First-principles data

a collision-limit estimate on r²SCAN-D4//PBE0-D3(BJ) with Lindemann falloff run on gas-phase reaction WOBr4 → WBr4 + O (remark: not checked against measurements) finished: upper bound on the rate constant as log10(k/s⁻¹), 300 °C, 100 Pa N2 = -36.4
a collision-limit estimate on PBE0-D3(BJ) with Lindemann falloff run on gas-phase reaction Hf(N(CH3)2)4 → Hf(N(CH3)2)3(CH3N) + CH3 (remark: not checked against measurements) finished: upper bound on the rate constant as log10(k/s⁻¹), 300 °C, 100 Pa N2 = -11.1
a collision-limit estimate on ωB97M-V//PBE0-D3(BJ) with Lindemann falloff run on the gas-phase reaction RhCl(CO)2 → RhCl(CO) + CO (remark: not checked against measurements; unsure, as CCSD(T) disagrees; spin-orbit coupling is treated only roughly; the products need a change of spin) finished: upper bound on the rate constant as log10(k/s⁻¹), 300 °C, 100 Pa N2 = -0.7
a collision-limit estimate on PBE0-D3(BJ) with Lindemann falloff run on gas-phase reaction Al(N(CH3)2)2(acac) → Al(N(CH3)2)2 + acac, acac: acetylacetonate (remark: not checked against measurements) finished: upper bound on the rate constant as log10(k/s⁻¹), 300 °C, 100 Pa N2 = -28.4
a collision-limit estimate on r²SCAN-D4//PBE0-D3(BJ) with Lindemann falloff run on gas-phase reaction Al(CH3CH2CH2CH2)(CH3)2 → Al(C2H4)(CH3)2 + C2H5 (remark: not checked against measurements) finished: upper bound on the rate constant as log10(k/s⁻¹), 300 °C, 100 Pa N2 = -4.7
a collision-limit estimate on PBE0-D3(BJ) with Lindemann falloff run on gas-phase reaction RhCp(CO)2 → RhCp(CO) + CO (remark: not checked against measurements; a ground state's spin is unsure) finished: upper bound on the rate constant as log10(k/s⁻¹), 300 °C, 100 Pa N2 = -3.7
a collision-limit estimate on ωB97M(2)//PBE0-D3(BJ) with Lindemann falloff run on gas-phase reaction MoO2F → MoO2 + F (remark: not checked against measurements) finished: upper bound on the rate constant as log10(k/s⁻¹), 300 °C, 100 Pa N2 = -38.1
a collision-limit estimate on r²SCAN-D4//PBE0-D3(BJ) with Lindemann falloff run on gas-phase reaction SiCl3N(C(CH3)(NCH(CH3)2))(CH(CH3)2) → SiCl3N(C(CH3)(NCHCH3))(CH(CH3)2) + CH3 (remark: not checked against measurements) finished: upper bound on the rate constant as log10(k/s⁻¹), 300 °C, 100 Pa N2 = -5.4
a collision-limit estimate on ωB97M-V//PBE0-D3(BJ) with Lindemann falloff run on gas-phase reaction HiPr-amd → CH3CH(CH3)NHC(CH3)NCHCH3 + CH3, HiPr-amd: N,N'-diisopropylacetamidine (remark: not checked against measurements) finished: upper bound on the rate constant as log10(k/s⁻¹), 300 °C, 100 Pa N2 = -9.4
a collision-limit estimate on PBE0-D3(BJ) with Lindemann falloff run on gas-phase reaction SiCl3OC(CH3)(CHC(CH3)(O)) → SiCl3OC(CH3)(CHCO) + CH3 (remark: not checked against measurements) finished: upper bound on the rate constant as log10(k/s⁻¹), 300 °C, 100 Pa N2 = -13.6
a collision-limit estimate on ωB97M(2)//PBE0-D3(BJ) with Lindemann falloff run on gas-phase reaction NbI4 → NbI3 + I (remark: not checked against measurements) finished: upper bound on the rate constant as log10(k/s⁻¹), 300 °C, 100 Pa N2 = -9.5
a collision-limit estimate on ωB97M(2)//PBE0-D3(BJ) with Lindemann falloff run on gas-phase reaction CH4 → CH3 + H (remark: not checked against measurements) finished: upper bound on the rate constant as log10(k/s⁻¹), 300 °C, 100 Pa N2 = -27.0
a collision-limit estimate on ωB97M-V//PBE0-D3(BJ) with Lindemann falloff run on the gas-phase reaction AlClF2 → AlF2 + Cl (remark: not checked against measurements) finished: upper bound on the rate constant as log10(k/s⁻¹), 300 °C, 100 Pa N2 = -31.0
a collision-limit estimate on r²SCAN-D4//PBE0-D3(BJ) with Lindemann falloff run on the gas-phase reaction Si(CH3)3(OC(CH3)(CHC(CH3)(O))) → Si(CH3)3(OC(CH3)(CHCO)) + CH3 (remark: not checked against measurements) finished: upper bound on the rate constant as log10(k/s⁻¹), 300 °C, 100 Pa N2 = -10.4
a collision-limit estimate on ωB97M(2)//PBE0-D3(BJ) with Lindemann falloff run on gas-phase reaction Zn(C2H5)I → ZnI + C2H5 (remark: not checked against measurements) finished: upper bound on the rate constant as log10(k/s⁻¹), 300 °C, 100 Pa N2 = -7.8
a collision-limit estimate on CCSD(T)//PBE0-D3(BJ) with Lindemann falloff run on gas-phase reaction SiI3OCH3 → SiI2OCH3 + I (remark: not checked against measurements) finished: upper bound on the rate constant as log10(k/s⁻¹), 300 °C, 100 Pa N2 = -9.5